Calculated properties

Within hybrid DFT (HSE06), Ru_Nb (q = 0) in Nb₂Pd₅Ru [No. 55] (32-atom cell) is found to have an electronic density of states near the Fermi level (within about 0.4 eV) of 0.389 states/eV per atom.
I substituting for Te (site 6 of 7) in Zr3TiSeTe7 [P3m1] (1 in 21) was studied in MS0, where its electronic density of states near the Fermi level (within about 0.4 eV) equals 0.388 states/eV per atom.